Simulation summary

HgLiTe₂Tl (001) (C2/m, No. 12), 9.1 Å film; r2SCAN meta-GGA; surface energy per unit area 0.14 J/m^2
V5PtC2 (Immm); DFT-LDA; mean density of states in a window of roughly ±0.4 eV centred on EF 0.905 states/eV per atom
B₄HfY (P3̄m1, No. 164), Hf-site Zr (ZrHf), 1 in 9; HSE06 hybrid DFT (remark: doubtful: it includes the strain energy of another functional's geometry); substitution energy E_sub -0.03 eV
Ba3Cu4P4 (P-3m1), Zr substituting for Ba (site 2 of 2), 1 in 9; r2SCAN meta-GGA; lattice parameter a 4.170 Å; c lattice constant 15.97 Å; avg. dopant–NN distance (12 neighbors) 3.057 Å; per-atom volume change ΔV/V0 -0.209 %
CaMgIn (P-62m); PET-OMAD-S (machine-learned potential); ΔHf -0.36 eV atom⁻¹
Co3Cu2Al8 (Cmmm), (110) surface, 13.1 Å film; r2SCAN+rVV10; surface energy per unit area 1.73 J/m^2
Y4BiAsTe2 (P2/m), neutral As vacancy, 32-atom cell, from the pure elements; DFT-LDA (remark: doubtful: it includes the strain energy of another functional's geometry); formation energy E_f 4.60 eV
CuMoO₄ (110) (Cmcm, No. 63), 9.6 Å film; rev-vdW-DF2 (remark: doubtful: differences from other cells or methods may come from unequal k-meshes, smearings or other settings); max. atomic spin moment ms 0.674 μ_B
Fe4Ge (I4/m), (110) surface, 13.1 Å film; HSE12s (remark: doubtful: it includes the strain energy of another functional's geometry); surface energy per unit area 2.13 J/m^2
AlCaFGeO₄ (C2/c, No. 15); r2SCAN meta-GGA; Debye temperature derived from elastic moduli 586.9 K
A15 Mo₃Si, Si-site vanadium, 1 in 8; DFT (PBEsol); substitution energy E_sub 1.72 eV
Ba₃LaO₄ (010) (Pmn2₁, No. 31), 7.6 Å film; optPBE-vdW; workfunction 2.80 eV
AgMg₄Sc₃ (110) (P4/mmm, No. 123), 12.3 Å film; r2SCAN meta-GGA; surface energy per unit area 1.08 J/m^2
Cs2SnBr4I2 (I4/mmm), (100) surface, 7.9 Å film; r2SCAN meta-GGA; E_vac − E_CBM 4.99 eV
Ir₂Si (Pnma, No. 62); HSE06 hybrid DFT; ΔHf -0.62 eV atom⁻¹
huntite-type Al₃B₄O₁₂Tm; r2SCAN meta-GGA (remark: doubtful: the cell isn't fully relaxed); max. atomic spin moment ms 1.909 μ_B
Au₂Ni₃PdTa₂ (C222, No. 21); r2SCAN meta-GGA; transverse sound velocity vt of the polycrystalline aggregate 1.990 km s⁻¹; Debye temperature derived from elastic moduli 275.3 K
CaCd₂Cu₉ (100) (P4/mbm, No. 127), 8.3 Å film; r2SCAN+SOC; mean density of states in a window of roughly ±0.2 eV centred on EF 0.335 states/eV per atom
CaZnIn5 (P4/mmm), Y substituting for Ca, 1 in 4; r2SCAN+SOC (remark: doubtful: it includes the strain energy of another functional's geometry); substitution energy E_sub -0.33 eV
Hf2Co3Al (P63/mmc), (10-10) surface, 4.3 Å film; r2SCAN meta-GGA (remark: doubtful: the cells may be in different spin or electronic states, so their differences needn't come from the stated change); workfunction 3.74 eV
Sc4PdGa3 (P4/mmm); PET-OMat-S (machine-learned potential); C44 59.55 GPa; Poisson's ratio (Hill) 0.322; speed of sound (longitudinal, polycrystalline) 4.835 km s⁻¹; transverse sound velocity vt of the polycrystalline aggregate 2.477 km s⁻¹; Debye temperature derived from elastic moduli 310.7 K
Hf₄SSe₉Ti, neutral Hf monovacancy (VHf) (site 1 of 4) in a sheet, 30-atom cell; DFT (PBEsol) (remark: doubtful: the moment doesn't fit the electron count, so bands are partly filled on this k-mesh); net spin magnetic moment per cell 0.667 μ_B; max. atomic spin moment ms 0.295 μ_B
rock-salt CaO, Ca-site Pt (PtCa), 1 in 16; WC; net spin magnetic moment per cell 2 μ_B; max. atomic spin moment ms 1.142 μ_B
BiGa₂InSb₂Te₉ (Cm, No. 8); rev-vdW-DF2; volume per atom 30.9 Å³ per atom